formula & symmetry & case & functional & remark & result \\
\hline
tetragonal LaNd2SnO & P4/mmm, #123 & - & LDA & - & magnetization M 1.54 μB per atom \\
Zr4NiGaN2 & P-6m2 & +1.5% biaxial strain in the (0001) plane & PBEsol+DMFT & - & largest paramagnetic-state d-shell local moment at long times 0.060 μB; largest unscreened (instantaneous) d-shell local moment 1.032 μB; effective mass enhancement 1.042 \\
NiAgB2Br8 & P-3m1 & - & LDA+U & - & magnetization M 0.09 μB per atom \\
hexagonal Mn3CdGe2 & P6/mmm, #191 & - & SevenNet-0 (machine-learned potential) & - & lowest q = 0 optical phonon frequency ν_opt (minus sign if imaginary) 45.55 1/cm \\
monoclinic Hf7Mn2 & C2/m, #12 & - & PET-OMat-S (machine-learned potential) & - & lowest q = 0 optical phonon frequency ν_opt (minus sign if imaginary) 46.76 1/cm \\
monoclinic SnCdSSe & P2/m, #10 & -2.4% biaxial strain parallel to (001) & PET-OMAD-S (machine-learned potential) & - & average volume per atom 22.5 Å³ per atom \\
tetragonal NiNbGe2 & P4/nmm, #129 & alternating spin-up and spin-down (110) planes & r2SCAN & - & magnetization M 0.00 μB per atom \\
hexagonal MnZn2Al6 & P-62c, #190 & - & BEEF-vdW & - & density of electronic states g(E) within roughly 0.4 eV on either side of the Fermi level 0.449 states/eV per atom; spin polarisation near the Fermi level -1.83 %; largest on-site spin moment 1.566 μB \\
hexagonal VPd3 & P63/mmc, #194 & - & HSE06 & - & magnetization M 0.47 μB per atom \\
monoclinic Ag2CdGeS3Se & Cm, #8 & - & PET-OMat-S (machine-learned potential) & - & average volume per atom 24.5 Å³ per atom \\
rhombohedral ordered Hg0.2Zn0.8Se0.4Te0.6 & R3m, #160 & - & LDA & - & theoretical E_g 0.00 eV \\
hexagonal Ti5Al4 & P63/mcm, #193 & constrained to the Zr5Al4 lattice & HSEsol & doubtful & magnetization M 0.42 μB per atom \\
tetragonal MoCo2Ni & I-4m2, #119 & - & r2SCAN & - & magnetization M 0.64 μB per atom \\
rhombohedral ordered Cd0.2Hg0.4Zn0.4S & R3m, #160 & - & MACE-MPA-0+D3(BJ) (machine-learned potential) & - & elastic stiffness coefficient c44 13.82 GPa; Poisson's ratio from the Hill-averaged bulk and shear moduli 0.374; isotropic aggregate V_P 3.849 km s⁻¹; polycrystalline shear wave velocity 1.729 km s⁻¹; Θ_D (elastic) 203.7 K \\
Y2Sc6SbAs7 & Imm2 & - & SevenNet-l3i5 (machine-learned potential) & - & average volume per atom 22.4 Å³ per atom \\
In2F3 & C2/m & - & evGW@r2SCAN & - & onset of the high-absorption region (α ≥ 10/μm) 4.168 eV; reflectivity at 589 nm 10.24 %; index of refraction n for 589 nm light 1.942; absorption index k at 589 nm 0.000; index of refraction n for 193 nm light 1.987; absorption index k at 193 nm 1.550 \\